Calculated properties

The removal of one surface atom as ZnF2(g) on amorphous InGaZnO<sub>4</sub> with OH (rearranged, 5.2 HF adsorbed per nm²) (surface unit cell of 1.16 nm²) was studied in rev-vdW-DF2//r²SCAN+rVV10 (remark: not checked against measurements; a rebuilt layer, which a real surface needn't reach; an upper bound; one patch of a glass that a learned potential made), where its energy of removal at the most favourable site found, using surface ligands where any are needed equals 2.90 eV.
Within r²SCAN+rVV10 on rev-vdW-DF2 geometries, an ordered monolayer of the thiol C11H24OS (R-SH → RS* + ½ H2, R = 11-hydroxyundecyl) on unmodified molybdenum (110) (surface density 4.09 molecules per nm², 2 in each cell) (remark: this kind of calculation missed its lab check; such changes were mostly too negative) is found to have a work function change upon coating of -3.17 eV.
An O atom (bonded to 4 Zn; 2.96 Å from the defect) at interstitial H (charge -1; as H on metal; nearest metals Zn at 1.7 Å, Zn at 1.8 Å, Zn at 2.5 Å, Zn at 2.6 Å and Zn at 3.0 Å) in a-In-Zn-O (cation ratio In:Zn = 1:3) was studied in r2SCAN (remark: such values missed their lab check; a learned potential made the glass; usually not the lowest form at this charge; includes a lasting rearrangement of the glass), where its ¹⁷O quadrupole coupling constant (C_Q) equals -3.73 MHz and its EFG tensor asymmetry equals 0.21.
Within r²SCAN molecular dynamics, one impact of a neutral 14.3 eV Xe atom on bare (111) face of Pt (incidence angle 45° from the surface normal, impact parameters 1.37 and 0.74 Å to two top-layer Pt atoms, slab at 0 K, depth measured from the topmost host atom, positive inward) (remark: one trajectory, not a mean) is found to have a distance of the incident particle from the nearest target atom 83.8 fs into the simulation of 2.02 Å, a distance of the incident particle from the nearest target atom 91.5 fs into the simulation of 2.10 Å, a distance of the incident particle from the nearest target atom 147.8 fs into the simulation of 2.58 Å, a distance of the incident particle from the nearest target atom 202.4 fs into the simulation of 3.47 Å, a distance of the incident particle from the nearest target atom 238.6 fs into the simulation of 3.96 Å and a distance of the incident particle from the nearest target atom 293 fs into the simulation of 4.72 Å.
Within ωB97M-V/SMD//B3LYP-D4 with no outer waters, the aqueous equilibrium [In(NH3)(H2O)5]³⁺ + NH3 ⇌ [In(NH3)2(H2O)4]³⁺ + H2O (remark: this method missed its lab check; the method's mean absolute error on like measurements is 8.1 log units) is found to have a log₁₀ K<sub>bind</sub> (25 °C) of 6.1 and a standard Gibbs energy of reaction (Δ<sub>r</sub>G°) at 25 °C of -34.9 kJ mol⁻¹.
A pair made of a hydrogen interstitial defect and a hydrogen interstitial defect in baddeleyite-type hafnium oxide (charge +1, spin 1/2, about C1 symmetry, nucleus: Hf with 7 O at 2.10 to 2.23 Å and 1 H at 2.37 Å, with the most spin) was studied in HSE06 (remark: hardly checked against measurements for such a metal; this charge is never the stable one; the orbital term is left out, and may be large; the isotropic part lacks core polarization), where its ¹⁷⁷Hf Fermi contact hyperfine interaction equals -18.3 MHz and its ¹⁷⁷Hf dipolar HFC A<sub>dip</sub> (A∥ = A<sub>iso</sub> + 2A_dip) equals 7.31 MHz.
The reaction Al* + 3 F* + 3 H2O(g) → Al vacancy + Al(OH)3(g) + 3 HF(g) at a top Al atom (originally bonded to 3 O and 3 F) on (0001) surface of fluorinated α-Al<sub>2</sub>O<sub>3</sub>, 15.3 F atoms/nm² (surface unit cell of 1.37 nm²) was studied in ωB97M-V//r²SCAN+rVV10 (remark: r2SCAN+rVV10 missed its lab check on which materials etch), where its ΔE<sub>overall</sub> per atom removed equals 6.07 eV.
Within r²SCAN ΔSCF on r²SCAN+rVV10 geometries, a surface O atom (bonded to Si, and to Hf of the adsorbate; 0.3 Å below the adsorbate-free surface's top heavy atom) beside the adsorbed product of the step O-HfCl3* + MeOH → O-HfCl2(OMe)* + HCl (earlier: HfCl4 binds at O-H and loses Cl as HCl) on (101) surface of α-cristobalite SiO<sub>2</sub> with a single-silanol density of 4.9 nm⁻² (coverage = 0.61/nm2) (remark: its lab check passed, but had no case like this; the product may have lower forms) is found to have a BE(O 1s) relative to E<sub>vac</sub> of the surface prior to adsorption (single-line experimental calibration) of 537.10 eV, a ΔE<sub>B</sub>(O 1s) relative to the substrate line of -0.87 eV, an O 1s core-level shift excluding final-state screening, relative to the same line of the substrate of -0.27 eV and a core-hole screening contribution to the O 1s BE shift relative to the substrate signal of -0.60 eV.
Within B2GP-PLYP-D3(BJ)//ωB97X-D3(BJ), gaseous AlMe3(SMe2) (name: (dimethyl sulfide)trimethylaluminium) (remark: not checked against measurements) is found to have a vertical ionisation energy (VIE) of 8.94 eV, an adiabatic ionization energy of 7.88 eV, an adiabatic electron affinity for forming the anion as weakly bound fragments of 0.33 eV and a vertical detachment energy (VDE) of the anion as a loosely bound fragment complex of 3.64 eV.
Within CCSD(T)//PBE0-D3(BJ), the gas-phase reaction BiH2(NHMe) → BiH3 + HN=CH2 (remark: not checked against measurements) is found to have a one-step enthalpy of the transition state relative to the reactants at 298 K of 286.2 kJ mol⁻¹.
gaseous TiCl2(NMe2) (name: dichloro(dimethylamido)titanium) was studied in ωB97X-D3(BJ), where its Ti Hirshfeld charge equals 0.48 e, its Hirshfeld (stockholder) charge of each Cl atom equals -0.22 e, its q<sub>Hirshfeld</sub>(NMe2) equals -0.04 e, its Ti Hirshfeld spin population equals 1.00, its Hirshfeld ρ<sub>s</sub> per Cl atom equals 0.01 and its Hirshfeld spin density on the NMe2 ligand equals -0.02.
Within CCSD(T)//ωB97X-D3(BJ), the reaction GeH<sub>3</sub>(OH)(g) + e⁻ → GeH<sub>3</sub>⁺(g) + OH(g) + 2e⁻ (remark: not checked against measurements) is found to have a thermodynamic threshold (T = 0 K) of 12.25 eV.
Within r²SCAN+rVV10, one Nb atom on free-standing monolayer 1T-PtS2 with one S vacancy in the upper face (at the transition state for passing through) is found to have a deformation energy of the sheet of 2.38 eV.
the first transition state in the aqueous oxidation of the Si-Si bond of SiH2(OH)-SiH2CH3 (a cluster model of carbon-doped silicon) by HO2⁻ (3 further explicit waters, etchant at 1 mol/L, multistep oxidation; at this point: Si-O forms) was studied in ωB97M-V/SMD//B3LYP-D4, where its Si-Si Wiberg bond order (bond to the leaving group) equals 0.95, its IAO charge on the central Si atom equals 0.84 e, its partial charge on the leaving silicon from intrinsic atomic orbital analysis equals 0.58 e and its Wiberg bond order of the Si–O bond being formed equals 0.20.
Within ωB97M-V//ωB97X-D3(BJ), the gas-phase dissociation Ni(iPr-amd)⁻ (rearranged) → Ni + iPr-amd⁻ (iPr-amd: N,N'-diisopropylacetamidinato) (remark: not checked against measurements; spin-contaminated; lacks the spin-orbit correction) is found to have a 0 K dissociation energy of 1.86 eV.
Within G0W0@r²SCAN + r²SCAN relaxation energies, substitutional tin on the magnesium site in tetragonal magnesium fluoride (remark: the host's gap may be too narrow; not converged with the cell's size; not checked against measurements) is found to have a (0/-1) thermodynamic transition level above the valence band edge of 11.13 eV.
Within PBEsol, a CsCl-type RuAl bicrystal with Si-for-Ru substitution at its Σ5 (310)[001] symmetric tilt boundary (solute coverage 1.18 atoms/nm²) (remark: not checked against measurements) is found to have a segregation energy relative to the equivalent site in bulk RuAl (negative if bound), most stable site of -1.66 eV.
the surface reaction CCHCHCC_ads → CHCC_ads + CHC_ads at the Al/Ni-terminated (110) surface of NiAl was studied in RPBE//rev-vdW-DF2 (remark: not checked against measurements), where its reaction energy at infinite separation of the adsorbed species equals 1.15 eV.
Within ωB97M-V/SMD//B3LYP-D4, the aqueous cleavage of the Hf-N bond of Hf(NH2)3-NHHf(NH2)3 (a cluster model of a nitrogen-rich nitride of Hf) by H2O2 (keeping its O-O bond) (3 additional explicit water molecules, 1 M etchant, pathway in which the metal first binds the incoming group) (remark: this method missed its lab check; includes the metal's uptake of water; the metal may hold too few waters; forms with a further bridge, which can be much lower, were left out) is found to have an electronic energy ΔE of the prereaction complex referenced to the free reactants of -450.8 kJ mol⁻¹, an electronic energy of the Hf–O bond-forming first transition state with respect to the separated reactants of -438.7 kJ mol⁻¹, an electronic energy of intermediate I1 (bond retained, non-aqua ligand newly attached to the metal) measured from the separated-reactant limit of -522.0 kJ mol⁻¹, an electronic energy of transition state 2, where the hafnium–oxygen bond forms, relative to infinitely separated reactants of -497.5 kJ mol⁻¹, an electronic energy of the second intermediate (bond intact, new non-water ligand on the metal) relative to separated reactants of -600.4 kJ mol⁻¹ and a relative electronic energy of TS3 (Hf-N scission, separated reactants set to zero) of -549.6 kJ mol⁻¹.
Within r²SCAN+rVV10, Ti-substituted Pbca HfO<sub>2</sub> (antipolar orthorhombic), Ti/(all cations) = 37.5% (no applied stress, one SQS realization with cell contents Hf<sub>20</sub>Ti<sub>12</sub>O<sub>64</sub>) is found to have an effective coordination number of titanium of 6.5, an average length of bonds to Ti of 2.031 Å, an effective coordination number of hafnium of 6.8, an average length of bonds to Hf of 2.119 Å, an effective coordination number of oxygen of 3.4 and an average length of bonds to O of 2.079 Å.
Within rev-vdW-DF2 on r²SCAN+rVV10 geometries, Al single atom + V_S(top) + V_S(bottom), nearest pair, in free-standing 1T-PtS<sub>2</sub> monolayer (remark: not checked against measurements; the empty opening is metastable; a trap on the path costs more to leave; leaving the opening costs more) is found to have an activation energy for penetration of the sheet from the site where it lands of 0.53 eV.
A pair made of a carbon-on-silicon antisite and the carbon self-interstitial in 4H-silicon carbide (4H polytype, charge state +1, point group Cs) was studied in HSE06 at r²SCAN's lattice, where its minimum C-C bond distance at the defect site equals 1.403 Å.
the gas-phase reaction ScCp2(OEt) → ScCp2 + OEt was studied in r²SCAN-D4//PBE0-D3(BJ) (remark: not checked against measurements), where its bond-breaking enthalpy at 298 K equals 424.9 kJ mol⁻¹.
One impact of a neutral 25 eV Ar atom on Si(100)-(2×1), with one F on each dimer atom (incident along the normal, aimed at a point 0.1 Å from the highest Si atom, on a line that passes 0.59 Å from F 1.5 Å above the top and 0.10 Å from Si at the top, slab at 0 K, depths below the host's highest atom, negative above it) was studied in r²SCAN molecular dynamics (remark: one trajectory, not a mean), where its projectile depth at 42.2 fs equals -1.65 Å, its projectile depth at 61.6 fs equals -1.13 Å, its projectile depth at 103.5 fs equals -0.95 Å, its projectile depth at 146.3 fs equals -1.35 Å, its projectile depth at 215.3 fs equals -2.59 Å and its projectile depth at 247.4 fs equals -3.21 Å.
Within r2SCAN, F in an interstitial site at the intrinsic (111) stacking fault in Cu (copper) (#225) is found to have a Q<sub>Bader</sub>(F), lowest-energy fault site of -0.80 e, a nearest-neighbour distance of F at the lowest-energy site in the fault of 2.061 Å, a QTAIM charge of F at a site remote from the fault of -0.76 e, a shortest interatomic distance to F at a site far from the fault of 1.919 Å and a defect relaxation volume away from the fault, in the bulk-like region of 16.4 Å³.
The etch step *AlI + *I → AlI2(g) (the Al is an adatom, and takes I from the terrace) on Al(111) whose terrace holds 3.6 I atoms per nm² (surface unit cell of 1.10 nm²) was studied in rev-vdW-DF2//r²SCAN+rVV10 (remark: not checked against measurements; another form of the site takes a further ligand with no barrier; other bonds change too; the open-shell product is less sure; the saddle may be that of another motion), where its overall barrier including desorption (largest rise from any state to a later one) equals 2.46 eV.
Within collision theory for hard spheres 5 Å across, the gas-phase ligand exchange GaF3 + Al(CH3)3 → Ga(CH3)F2 + Al(CH3)2F (remark: not checked against measurements; no saddle was found, and the real rate may be far lower; the pair may be trapped as a complex) is found to have a log10 of an upper limit on the rate constant (cm³ molecule⁻¹ s⁻¹) at 100 °C in the high-pressure limit of -9.5, a log10 of an upper limit on the rate constant (cm³ molecule⁻¹ s⁻¹) at 200 °C in the high-pressure limit of -9.4, a log10 of an upper limit on the rate constant (cm³ molecule⁻¹ s⁻¹) at 300 °C in the high-pressure limit of -9.4 and a log10 of an upper limit on the rate constant (cm³ molecule⁻¹ s⁻¹) at 400 °C in the high-pressure limit of -9.4.
Within LAK on r²SCAN geometries, a Zn atom (bonded to 3 O; 3.24 Å from the defect) at an O vacancy holding one H (charge -1; as H on metal; the missing O was bonded to 2 Ga and 1 Zn; nearest metals Ga at 1.6 Å, Zn at 2.0 Å, In at 3.0 Å, Zn at 3.2 Å and Zn at 3.4 Å) in amorphous In-Ga-Zn oxide (In:Ga:Zn = 1:1:2) (remark: such values missed their lab check; a learned potential made the glass; it may ionize in a larger cell; metals trap two of the electrons, and in HSE06 such forms are almost never as stable as charge +1; includes a lasting rearrangement of the glass; the sign means little, as η is near 1) is found to have a ⁶⁷Zn quadrupole coupling C_Q (eQV_zz/h) of 47.7 MHz.
the gas-phase dissociative ionization e⁻ + AcOtBu → (CH3)3COC(O)CH2⁺ (rearranged) + H + 2 e⁻ (parent molecule: tert-butyl acetate) was studied in r²SCAN-D4//ωB97X-D3(BJ), where its thermodynamic threshold (T = 0 K) equals 11.91 eV.
The reaction Si-O + H2 → Si-H + H-O of one molecule with one Si-O bond in methyl-terminated OSG (SiCOH) with Me/Si ≈ 0.67 (Si<sub>27</sub>C<sub>18</sub>O<sub>45</sub>H<sub>54</sub> cell) (attack at Si bearing 3 O and 1 C, leaving O attached to 2 Si with a bond angle of 140°, at one 1.63 Å bond selected for a low-energy product) was studied in r²SCAN+rVV10 (remark: barely checked against measurements; the glass is a bond-switching model; probably about 0.2 eV too low, to judge by coupled cluster on molecules), where its transition state energy E<sub>TS</sub> (referenced to the free gas and pristine glass) equals 2.47 eV and its ΔE‡ relative to the molecule's lowest minimum beside the bond equals 2.56 eV.
Within r2SCAN, an In atom (bonded to 5 O; 3.78 Å from the defect) at an O vacancy holding one H (charge +1; as H on metal; the missing O was bonded to 3 In and 1 Ga; nearest metals In at 2.2 Å, In at 2.3 Å, Zn at 2.8 Å, In at 2.8 Å and Ga at 3.3 Å) in a-In–Ga–Zn–O with cation ratio In:Ga:Zn = 4:1:1 (remark: not checked against measurements; a learned potential made the glass; without the cell's charged background, about 0.2 eV higher per unit of positive charge; with the core hole its sign may differ) is found to have an initial-state indium 1s core-electron binding energy minus its mean value in the film without defects of 0.12 eV and a defect-induced initial-state shift in the In 1s binding energy of the same atom of 0.01 eV.
gaseous TaClBr4⁻ (doublet, anion of: tetrabromochlorotantalum) was studied in ωB97X-D3(BJ), where its vibrational zero-point energy equals 0.117 eV, its lowest harmonic frequency equals 36 cm-1 and its ω<sub>max</sub> (harmonic) equals 376 cm-1.